DFT results

Within r²SCAN+rVV10, Cs4OBr2 (I4/mmm) is found to have a mean Bader charge (Cs) of 0.79 e, a mean Bader charge (O) of -1.48 e and a mean Bader charge (Br) of -0.85 e. Within r2SCAN meta-GGA, Bi₂RuO₆ (C2/m, #12) is found to have a mean Bader charge (Bi) of 2.04 e, a mean Bader charge (Ru) of 2.23 e and a mean Bader charge (O) of -1.05 e. Within r2SCAN meta-GGA, Ba₂AuSi (Cmcm, #63) is found to have a mean Bader charge (Ba) of 1.20 e, a mean Bader charge (Au) of -1.30 e and a mean Bader charge (Si) of -1.10 e. Within r2SCAN meta-GGA, Ga5Al3 (C2/m) is found to have a mean Bader charge (Ga) of -0.36 e and a mean Bader charge (Al) of 0.60 e.